Computed values

Task: estimate the ωB97M-V//ωB97X-D3(BJ) result for the product complex of the gas-phase reaction Si(CH3)2(N(CH3)2)2 + SiH(OSiH3)3 → SiH(CH3)2(N(CH3)2) + Si(OSiH3)3(N(CH3)2) (singlet; second reactant: a molecular model of a hydride; surface modeled: silica) (remark: not checked against measurements).
Answer: H_rel (298 K, separated reactants as zero) -35.8 kJ mol⁻¹

Q: What does r²SCAN+rVV10 give for an unsupported (100) nanosheet comprising 6 cationic layers of orthorhombic Pca21-HfO2 (polar axis ∥ c, double-sided HCl adsorption at 2 per 25 Å² per face) (remark: not checked against measurements)?
A: The ⟨d(Cl–cation)⟩ for surface Cl bound to 1 cation is 2.51 Å, the mean Bader charge on surface chlorine atoms coordinated to 1 cation is -0.68 e, the average metal–chlorine bond distance for surface Cl bonded to 2 cations is 2.65 Å, the avg. Bader charge of surface Cl (CN = 2) is -0.66 e, the average metal–oxygen bond distance for surface O bonded to 3 cations is 2.09 Å and the avg. Bader charge of surface O (CN = 3) is -1.30 e.

Task: estimate the rev-vdW-DF2 result for the reaction Zn(C2H5)(acac)* → Zn(acac)* + C2H5* on Rh(111) (acac: acetylacetonate).
Answer: length of the breaking Zn-C bond in the transition state 2.63 Å, modulus of the imaginary harmonic frequency of the transition structure on a rigid slab 78 1/cm, Bader charge on the adsorbate in the transition state (net) -0.08 e and ZPE(TS) − ZPE(reactant state) -0.02 eV

Q: What does r²SCAN+rVV10 give for antipolar orthorhombic (Pbca) HfO2 with Ce on 6.25% of the cation sites (clamped to the polar phase's (111) plane at -2% biaxial strain, in its own lowest orientation, one quasi-random Hf30Ce2O64 cell)?
A: The volume per cation is 32.67 Å3 and the mean in-plane stress (tensile positive) is -8.3 GPa.

Task: estimate the HSE06-D3//r²SCAN+rVV10 result for NH3 on clean 4H-SiC(11-20) (non-dissociative adsorption, θ = 0.93 nm⁻²) (remark: the same calculation in r2SCAN+rVV10 missed its lab check).
Answer: adsorption energy (negative if bound) -2.44 eV

Task: estimate the r²SCAN+rVV10 on r²SCAN geometries result for a single interstitial Ru atom in a-Ta2O5 (charge q = +2, EF − E_VBM = Eg/2, mean of the per-cell minimum-energy sites) (remark: not checked against measurements; a learned potential made the glass).
Answer: insertion energy relative to bulk Ru 1.04 eV and solution energy relative to a free ruthenium atom -5.63 eV

Task: estimate the harmonic transition-state theory on RPBE//rev-vdW-DF2 result for the reaction CHCHC* → CHC* + CH* on Ni-terminated δ-Ni2Si(100) (axes b < a < c).
Answer: log10 kf(200 °C) in s⁻¹ -6.7, log10 kf(300 °C) in s⁻¹ -3.0, log10 kf(400 °C) in s⁻¹ -0.5 and base-10 logarithm of the per-site reverse rate constant in s⁻¹ at 300 °C and unit coverages 5.1

Q: What does scalar-relativistic r²SCAN give for the phosphorus–silver neutral-atom pair in isolation (lowest state found, positive when the dipole vector (− to +) points toward Ag)?
A: The dipole moment function μ(R) at R = 1.2 Å is 0.24 D, the dipole moment function μ(R) at R = 1.3 Å is 0.68 D, the dipole moment function μ(R) at R = 1.4 Å is 1.08 D, the dipole moment function μ(R) at R = 1.5 Å is 1.45 D, the dipole moment function μ(R) at R = 1.6 Å is 1.80 D and the dipole moment function μ(R) at R = 1.8 Å is 2.34 D.

Task: estimate the LAK with a full core hole on r²SCAN geometries result for an O atom (neighbours Zn at 1.93 Å (which has 4 O), Zn at 1.97 Å (5 O), Zn at 2.03 Å (4 O), Zn at 2.03 Å (5 O)) in amorphous InGaZnO4 (cooled at 270 K/ps) (defect-free, quenched sample 3, rearranged to a lower form, 1 eV broadening, energy scale calibrated to ZnO's measured peak) (remark: not checked against measurements; a learned potential made the glass).
Answer: O K-edge XAS cross section at the maximum of the sole peak 1.56 Mb

Q: What does DFT-PBEsol give for the magnesium impurity at a Σ13 (320)/[001] symmetric tilt grain boundary in face-centered cubic copper (solute concentration per unit boundary area: 1.45 nm⁻²) (remark: the same calculation in r2SCAN missed its lab check)?
A: The segregation energy at the most favorable segregation site, referenced to the lowest-energy bulk Cu site (negative means segregation is favorable) is -0.75 eV.

Task: estimate the r²SCAN+rVV10 result for the etch step (*O)2Si(OH)2 + H3PO4(g) → (*O)Si(OH)2(OPO(OH)2) + *OH (H3PO4 breaking the Si-O back bond; once the site has reacted with 1 H2O) on amorphous SiO2 with 4.1 OH per nm² (at the Si that starts bonded to O at 1.61, O at 1.63, O at 1.63 and O at 1.63 Å, whose 1.63 Å bond breaks, 1.45 nm² cell) (remark: one patch of a glass that a learned potential made; one site of one small amorphous model; the surface is metastable, as it has a lower form; so low a frequency is only rough).
Answer: lower limit on the imaginary-mode frequency νi at the saddle point 99 1/cm

Q: What does rev-vdW-DF2//r²SCAN+rVV10 give for the reaction N-H* + Ru(tmm)(CO)3 → N-Ru(CO)3(tmm·H)* (Ru(tmm)(CO)3 = tricarbonyl(trimethylenemethane)ruthenium) at a full inhibitor layer of HCOOH (bound by HCOOH + NH2* → CHO2* + NH3; 4.3 per nm²), less one molecule per cell, on a-Si3N4 with 4.3 NH2/nm² and 4.3 NH/nm² (cell footprint 1.16 nm²) (remark: not checked against measurements; from a constrained structure, not a true saddle; its edge-sharing tetrahedra may be unusually reactive; one patch of a glass that a learned potential made; the slab has a lower form; the true top may be higher)?
A: The apparent activation energy relative to the separated reactants is 0.88 eV, the ΔE‡ (from the adsorbed state) is 1.41 eV and the TS energy on the inhibited surface relative to that on the uninhibited surface, each at its best site is 0.49 eV.

Task: estimate the transition-state theory on rev-vdW-DF2//r²SCAN+rVV10 result for the reaction Hf(OtBu)4 → Hf(OtBu)3* + OtBu* (Hf(OtBu)4 = tetrakis(tert-butoxo)hafnium) on amorphous Ta2O5 with 4.7 OH per nm² (1.27 nm² cell, gas at 10 Pa) (remark: this method missed its lab check on sticking probabilities; crowded by its periodic images; one patch of a glass that a learned potential made; the product can fall back, so it assumes a further step that takes 1 s; the slab has a lower form; with estimated vibrations).
Answer: lg(r_net / s⁻¹) per site, competing pathways excluded, T = 150 °C -5.7, lg(r_net / s⁻¹) per site, competing pathways excluded, T = 250 °C -5.2, lg(r_net / s⁻¹) per site, competing pathways excluded, T = 350 °C -7.3 and lg(r_net / s⁻¹) per site, competing pathways excluded, T = 450 °C -9.1

Q: What does ωB97M-V//ωB97X-D3(BJ) give for the gas-phase dissociative ionization e⁻ + InMe2(NiPr2) → InMe(NiPr2) + CH3⁺ + 2 e⁻ (remark: not checked against measurements)?
A: The Eth (thermochemical, 0 K) is 12.50 eV.

Task: estimate the r²SCAN with semicore states result for a Zn atom (bonded to 4 O at 1.89 to 2.13 Å) in amorphous indium gallium zinc oxide with an atomic ratio of In:Ga:Zn = 2:1:2 (melt-quench model no. 1, without defects) (remark: such values missed their lab check; a learned potential made the glass).
Answer: C_Q(⁶⁷Zn) 28.2 MHz

Task: estimate the RPBE//rev-vdW-DF2 result for adsorbed SiClCH3 on the Ru/Si-terminated (110) surface of CsCl-type RuSi (remark: the same calculation in rev-vdW-DF2 missed its lab check).
Answer: formation energy relative to CH4(g), SiH4(g), HCl(g) and H2(g) -0.82 eV

Task: estimate the LAK on r²SCAN geometries result for an O atom (neighbours Ga at 1.95 Å (which has 4 O), Ga at 1.96 Å (3 O), Zn at 1.97 Å (4 O), Zn at 2.15 Å (4 O); 1.69 Å from the defect) at an O vacancy holding one H (charge 0; as H on metal; the missing O was bonded to 3 Ga; nearest metals Ga at 1.7 Å, Ga at 1.9 Å, Ga at 2.1 Å, Zn at 2.6 Å and Zn at 3.4 Å) in amorphous Ga-Zn oxide (Ga:Zn = 1:2) (remark: not checked against measurements; a learned potential made the glass; it may ionize in a larger cell; this form is never the stable one in HSE06).
Answer: ¹⁷O a_iso -74.0 MHz, ¹⁷O hyperfine principal value (smallest in magnitude) -63.9 MHz, intermediate-magnitude principal value of the ¹⁷O hyperfine tensor -63.9 MHz and principal value of A(¹⁷O) with the largest magnitude -94.2 MHz

Q: What does transition-state theory on ωB97M-V//r²SCAN+rVV10 give for the reaction SiH4 → SiH3* + H* (opening one of the surface's Si-Ge bonds) on Cl/Si0.5Ge0.5(100)-(2×1) (two Cl per dimer, one on each atom) (surface cell area 1.22 nm², p = 10 Pa) (remark: r2SCAN+rVV10 missed its lab check on sticking probabilities; one random arrangement of the alloy; the product can fall back, so it assumes a further step that takes 1 s; with estimated vibrations)?
A: The lg(r_net / s⁻¹) per site, competing pathways excluded, T = 150 °C is -20.7, the lg(r_net / s⁻¹) per site, competing pathways excluded, T = 250 °C is -16.4, the lg(r_net / s⁻¹) per site, competing pathways excluded, T = 350 °C is -14.4 and the lg(r_net / s⁻¹) per site, competing pathways excluded, T = 450 °C is -14.0.

Task: estimate the r²SCAN+rVV10 result for tetragonal (P42/nmc) ZrO2 with Y on 3.12% of the cation sites, Ga on 3.12% of the cation sites and compensating vacancies on 1.56% of the O sites (stress-free, one quasi-random Zr30YGaO63 cell).
Answer: Born effective charge Z* of Y (average) 4.00 e, Born effective charge Z* of Zr (average) 5.40 e, Born effective charge Z* of Ga (average) 3.29 e and Born effective charge Z* of O (average) -2.69 e

Task: estimate the PBE0-D3(BJ)//ωB97X-D3(BJ) result for the gas-phase dissociative electron attachment e⁻ + GeH2(AsH3) → GeH(AsH3) + H⁻ (remark: not checked against measurements).
Answer: Eth (thermochemical, 0 K) 2.24 eV

Q: What does harmonic transition-state theory on r²SCAN+rVV10//rev-vdW-DF2 give for the loss of one H atom from adsorbed CH2C(CH2)CHO to the Ru(10-11) surface, leaving CH2C(CH2)CO* and H* (remark: the same calculation in rev-vdW-DF2 missed its lab check on barriers)?
A: The log10 kf(200 °C) in s⁻¹ is 8.6, the log10 kf(300 °C) in s⁻¹ is 9.4, the log10 kf(400 °C) in s⁻¹ is 10.0 and the base-10 logarithm of the per-site reverse rate constant in s⁻¹ at 300 °C and unit coverages is 6.6.

Task: estimate the transition-state theory on r²SCAN+rVV10 result for dicarbonyl(cyclopentadienyl)cobalt adsorbed on clean tungsten (110) surface (cell footprint 1.13 nm²) (remark: the adsorbed molecule has a nearly broken bond).
Answer: kB T² d ln k_des/dT for molecular desorption at 250 °C 5.23 eV, log10 of the attempt frequency for molecular desorption in s⁻¹ at 250 °C 20.1, 150 °C rate constant for desorption as the intact molecule, as log10(k/s⁻¹) -42.3, 250 °C rate constant for desorption as the intact molecule, as log10(k/s⁻¹) -30.3, 350 °C rate constant for desorption as the intact molecule, as log10(k/s⁻¹) -22.3 and 450 °C rate constant for desorption as the intact molecule, as log10(k/s⁻¹) -16.5

Task: estimate the LAK on r²SCAN geometries result for a Zn atom (neighbours O at 1.92, 1.94 and 1.99 Å; H at 1.79 Å; nearest metal Ga at 3.06 Å; 1.79 Å from the defect) at interstitial H (charge 0; as H on metal; nearest metals Zn at 1.7 Å, Zn at 1.8 Å, Ga at 2.9 Å, In at 3.0 Å and Zn at 3.1 Å) in amorphous In-Ga-Zn oxide (In:Ga:Zn = 5:1:6) (remark: a learned potential made the glass; the structure isn't a minimum in HSE06; the isotropic part lacks core polarization; this form is never the stable one in HSE06).
Answer: zinc-67 isotropic hyperfine constant -36.9 MHz, ⁶⁷Zn hyperfine coupling Axx (smallest-magnitude principal value) -27.8 MHz, ⁶⁷Zn hyperfine tensor eigenvalue of second-largest magnitude -33.0 MHz and largest-magnitude ⁶⁷Zn A-tensor principal component -49.8 MHz

Q: What does r²SCAN+rVV10 give for a free-standing (100)-cut slab of Pbca TiO2 (brookite) containing 6 layers of metal atoms (indices referred to a 9.2 × 5.4 × 5.1 Å cell, 1 × (2 N substituting for 3 O) per 28 Å² surface cell on each side) (remark: not checked against measurements)?
A: The cation interlayer relaxation Δd_1,2 vs. bulk (counted from the surface inward, top and bottom averaged) is -22.8 %, the cation interlayer relaxation Δd_2,3 vs. bulk (counted from the surface inward, top and bottom averaged) is 2.5 % and the cation interlayer relaxation Δd_3,4 vs. bulk (counted from the surface inward, top and bottom averaged) is 1.0 %.

Task: estimate the scalar-relativistic CCSD(T) result for the hydrogen–niobium neutral-atom pair in isolation (CM-frame energies, classical scattering off the repulsive wall of the lowest electronic state found) (remark: not checked against measurements).
Answer: transport cross-section σtr at E = 100 eV 1.10 Å², transport cross-section σtr at E = 300 eV 0.507 Å², transport cross-section σtr at E = 1000 eV 0.168 Å² and transport cross-section σtr at E = 3000 eV 0.0531 Å²

Q: What does DD-r²SCAN give for the point defect C_O in monoclinic gallium oxide (at the O site with 3 Ga neighbors (average distance 1.87 Å), spin moment 0 μB in the +2 charge state and 1 μB in the +1 charge state, with the +2 charge state in a metastable structure) (remark: one charge is never the lowest (negative U); a lower electronic state was found; such values missed their lab check)?
A: The Eem for electron capture at q = +2 (vertical, if radiative) is 1.83 eV and the vertical electron photoionization energy of the defect in charge state +1 is 5.03 eV.

Q: What does DLPNO-CCSD(T)/CBS//B3LYP-D4 plus ωB97M-V/SMD solvation give for peracetic acid (PAA) oxidation of the Si–Si bond of the Si model cluster Si(OH)3–SiH3 in aqueous solution (stepwise oxidation mechanism, 3 additional explicit waters, etchant concentration 1 mol/L) (remark: this method missed its lab check)?
A: The Gibbs free energy of the reactant complex relative to the separated reactants at 25 °C is 14.7 kJ mol⁻¹, the relative Gibbs energy of TS1 (Si-O formation, 25 °C, separated reactants taken as zero) is 94.6 kJ mol⁻¹, the free energy of the adduct intermediate relative to the isolated reactants at 25 °C is 68.1 kJ mol⁻¹, the Gibbs free energy of TS2 (Si–O bond formation, Si–Si and O–O bond cleavage) relative to the separated reactants at 25 °C is 76.3 kJ mol⁻¹ and the product-complex free energy at 25 °C, referenced to the free reactants is -546.9 kJ mol⁻¹.

Task: estimate the transition-state theory on r²SCAN+rVV10 result for the reaction [C5H7O2]* + Mo(MeCp)(CO)2(NO) → [C5H7O2]Mo(MeCp)(CO)(NO)* + CO (Mo(MeCp)(CO)2(NO) = dicarbonyl(methylcyclopentadienyl)(nitrosyl)molybdenum) at a full inhibitor layer of acetylacetone (enol) (bound by Hacac → C5H7O2* + ½ H2; 3.3 per nm²) on clean molybdenum (110) surface (surface cell area 1.54 nm², p = 10 Pa) (remark: not checked against measurements; an unconfirmed saddle; with estimated vibrations).
Answer: lg(r_net / s⁻¹) per site, competing pathways excluded, T = 150 °C -27.7, lg(r_net / s⁻¹) per site, competing pathways excluded, T = 250 °C -23.3 and lg(r_net / s⁻¹) per site, competing pathways excluded, T = 350 °C -20.2

Task: estimate the HISS + transition-state theory with r²SCAN prefactors result for interstitial hydrogen in amorphous indium gallium zinc oxide (In:Ga:Zn = 1:1:2) (averaged over sites) (remark: a learned potential made the glass; not checked against measurements; only 11 of 32 sites gave a value; in r2SCAN it would probably ionise first at some sites; a larger cell would probably lower r2SCAN's barrier at most sites).
Answer: log10(k/s⁻¹) for the lowest-barrier M–H → hydroxyl conversion at 100 °C, q = -1 -5.4, log10(k/s⁻¹) for the lowest-barrier M–H → hydroxyl conversion at 250 °C, q = -1 -0.1 and log10(k/s⁻¹) for the lowest-barrier M–H → hydroxyl conversion at 400 °C, q = -1 3.0

Q: What does RPBE on r²SCAN geometries give for vacancy-mediated Si self-diffusion in molybdenum disilicide (space group I4/mmm, No. 139) (self-diffusion, element-rich limits from the pure elements or the onset of spontaneous vacancy formation, other compounds neglected) (remark: the same calculation in r2SCAN missed its lab check; may not be converged with the cell's size; diffusion in real samples may be far faster)?
A: The Ea for diffusion, equilibrium cv, Mo-rich is 1.98 eV and the Ea for diffusion, equilibrium cv, Si-rich is 2.67 eV.

Task: estimate the HSE06 on r²SCAN geometries result for InGaZnO4 (R3m) with W on 11.1% of the Zn sites (1.4×10²¹ cm⁻³) (crystal with Ga and Zn in separate layers, periodic array of neutral dopants, at the undoped r2SCAN lattice, site symmetry m, no spin-orbit coupling) (remark: not checked against measurements).
Answer: change in energy with doping of the lowest level split from the top of the valence band, for majority spin -0.693 eV, spectral weight (SW) of the lowest-energy majority-spin level arising from VBM splitting 14 %, dopant-induced shift ΔE of the second-lowest sublevel of the majority-spin valence-band edge -0.191 eV, spectral weight of the next-to-lowest majority-spin level formed by the splitting of the top of the valence band 52 %, shift on doping of the third-lowest level into which the valence band edge splits (majority spin) 5.811 eV and spectral weight of the third-lowest level into which the valence band edge splits (majority spin) 11 %

Task: estimate the harmonic transition-state theory on optB88-vdW//rev-vdW-DF2 result for the reaction SiH3F* → SiH3* + F* on Co/Si-terminated CoSi(100) (remark: the same calculation in rev-vdW-DF2 missed its lab check on barriers; the saddle has no imaginary mode on a rigid slab; it probably has a faster way to split).
Answer: log10 kf(200 °C) in s⁻¹ 8.5, log10 kf(300 °C) in s⁻¹ 9.1, log10 kf(400 °C) in s⁻¹ 9.6, base-10 logarithm of the per-site reverse rate constant in s⁻¹ at 300 °C and unit coverages 9.6 and log₁₀ of the surface reaction probability per collision from the gas phase at 300 °C 0.0